DFT results

Q: What does rev-vdW-DF2 give for the reaction Al(CH3CH(CH2)CH3)(iPr-amd)* → Al(CH3CH(CH2)CH3)* + iPr-amd* on Al/Ni-terminated NiAl(110) (iPr-amd: N,N'-diisopropylacetamidinate) (remark: the saddle has no imaginary mode on a rigid slab; DFT didn't follow the whole path)?
A: The Al-N distance in the transition state (breaking bond) is 3.67 Å, the net Bader charge on the adsorbate in the transition state is -0.14 e and the zero-point correction to the forward barrier is -0.03 eV.

Task: estimate the DFT-PBEsol result for the band of the scissor of NH2 bonded to Si (4 modes per cell) at the reacting site before the step N-H* + HfCl4 → N-HfCl3* + HCl on Si(100)-(2×1), with one NH2 and one H on each dimer, and every NH2 on the same side of the row (1.2 nm² cell).
Answer: harmonic wavenumber (intensity-weighted mean) 1501 cm-1

Q: What does HISS give for an O vacancy in amorphous Ga-Zn oxide (Ga:Zn = 2:1) (168-atom sample no. 6, Fermi level at the conduction band minimum, against ½O2) (remark: a learned potential made the glass; not checked against measurements; the highest saddle's energy is only estimated)?
A: The lowest formation energy plus long-range migration barrier (charge +2) is 6.34 eV.

Q: What does harmonic transition-state theory on rev-vdW-DF2 give for the surface reaction RhH(PF3)4* → Rh(PF3)4* + H* on the Si-terminated MnP-type RhSi(011) surface (axes b < a < c) (remark: this method missed its lab check on barriers)?
A: The log10 of the forward rate constant in s⁻¹ (200 °C) is 9.7, the log10 of the forward rate constant in s⁻¹ (300 °C) is 10.2, the log10 of the forward rate constant in s⁻¹ (400 °C) is 10.5, the log10 of the backward rate constant in s⁻¹ (300 °C, per site at unit coverages) is 4.1 and the log10 of the reaction probability per collision from the gas (300 °C) is -2.1.

Q: What does r2SCAN+rVV10 on rescaled PBEsol geometries give for the (3 3 -2) free surface of W (space group Im-3m, no. 229) (off-cut from (110), not reconstructed) (remark: not checked against measurements)?
A: The work function is 4.35 eV.

Task: estimate the DFT-r2SCAN result for the (201)[010] symmetric tilt grain boundary in β-Sn (remark: not checked against measurements).
Answer: work of cleaving the perfect crystal on the boundary's planes 0.94 J/m²

Q: What does harmonic transition-state theory on RPBE//rev-vdW-DF2 give for the reaction CNH2* → NH2* + C* on Si-terminated HfSi(210) (axes b < c < a)?
A: The log10 of the forward rate constant in s⁻¹ (200 °C) is -0.1, the log10 of the forward rate constant in s⁻¹ (300 °C) is 2.5 and the log10 of the forward rate constant in s⁻¹ (400 °C) is 4.3.

Q: What does DFT-r2SCAN give for a near-interface N dangling bond with three Ga back bonds for SiO2 on polar-oriented GaN (N-polar GaN(000-1) in contact with SiO2, site in GaN 1.0 Å from interface 2, electron chemical potential at the GaN VBM, H2 molecules as reservoir) (remark: one site in one model; not checked against measurements)?
A: The formation energy from the H-passivated site (charge 0) is 2.51 eV and the formation energy from the H-passivated site (charge -1) is 3.68 eV.